Simulation summary

According to PBE+D3(BJ), a 2D sheet of rhombohedral Zn<sub>2</sub>NCl (R3m, rhombohedral) (3 ML) has a mean nearest-neighbour (NN) spacing of 2.051 Å, a thickness d from the bottommost to the topmost atom of 16.44 Å and an average layer spacing d<sub>avg</sub> of 6.475 Å.
According to PBE, a (110)-oriented surface of cubic molybdenum nickel silicide (MoNiSi) (F-43m, cubic) (film 9.9 angstroms in thickness) has a mean nearest-neighbour (NN) spacing of 2.379 Å, a slab thickness d between the centres of the outermost atoms of 7.967 Å and a shortest interatomic contact of 2.329 Å.
According to PBE, a (010)-oriented surface of orthorhombic hafnium titanium silicide (HfTiSi<sub>2</sub>) (Pmc2<sub>1</sub>, orthorhombic) (film 15.4 angstroms in thickness) has a mean nearest-neighbour (NN) spacing of 2.523 Å, a slab thickness d between the centres of the outermost atoms of 14.47 Å and a shortest interatomic contact of 2.389 Å.
According to PBE, a (10-10)-oriented surface of hexagonal molybdenum thallium telluride (Mo<sub>3</sub>TlTe<sub>3</sub>) (P6<sub>3</sub>/m, hexagonal) (film 8.4 angstroms in thickness) has a mean nearest-neighbour (NN) spacing of 2.827 Å, a slab thickness d between the centres of the outermost atoms of 6.003 Å and a shortest interatomic contact of 2.658 Å.
According to PBEsol, a (0001)-oriented surface of trigonal Ni<sub>2</sub>In<sub>3</sub> intermetallic (P-3m1, trigonal) (film 5.3 angstroms in thickness) has a mean nearest-neighbour (NN) spacing of 2.650 Å, a slab thickness d between the centres of the outermost atoms of 3.695 Å and a shortest interatomic contact of 2.640 Å.
At the PBEsol level, a (100)-oriented surface of orthorhombic Al<sub>5</sub>P<sub>2</sub>As<sub>3</sub> (Imm2, orthorhombic) (film 5.9 angstroms in thickness) shows a mean nearest-neighbour (NN) spacing of 2.384 Å, a slab thickness d between the centres of the outermost atoms of 4.476 Å and a shortest interatomic contact of 2.330 Å.
According to PBEsol, a (11-20)-oriented surface of rhombohedral Na<sub>2</sub>Li<sub>2</sub>TeSe (R3m, rhombohedral) (film 9.4 angstroms in thickness) has a mean nearest-neighbour (NN) spacing of 2.704 Å, a slab thickness d between the centres of the outermost atoms of 7.862 Å and a shortest interatomic contact of 2.512 Å.
According to PBEsol, a (11-20)-oriented surface of rhombohedral LiNiOS (R3m, rhombohedral) (film 6.1 angstroms in thickness) has a mean nearest-neighbour (NN) spacing of 1.931 Å, a slab thickness d between the centres of the outermost atoms of 4.906 Å and a shortest interatomic contact of 1.845 Å.
At the LDA level, the (100) surface of HfZrC (Pmn21) (6.6 Å film) shows a mean nearest-neighbour (NN) spacing of 2.154 Å, a slab thickness d between the centres of the outermost atoms of 4.825 Å and a shortest interatomic contact of 2.101 Å.
At the PBEsol level, a (11-20)-oriented surface of hexagonal barium platinum antimonide (BaPtSb) (P-6m2, hexagonal) (film 9.1 angstroms in thickness) shows a mean nearest-neighbour (NN) spacing of 2.833 Å, a slab thickness d between the centres of the outermost atoms of 7.323 Å and a shortest interatomic contact of 2.567 Å.
According to PBEsol, the (11-20) surface of InScSe3 (P63/mmc) (6.5 Å film) has a mean nearest-neighbour (NN) spacing of 2.559 Å, a slab thickness d between the centres of the outermost atoms of 4.664 Å and a shortest interatomic contact of 2.437 Å.
At the rev-vdW-DF2 level, a sheet of SnPtSSe3 (Pm) (2 layers) shows a mean nearest-neighbour (NN) spacing of 2.514 Å, a thickness d from the bottommost to the topmost atom of 8.590 Å and an average layer spacing d<sub>avg</sub> of 5.548 Å.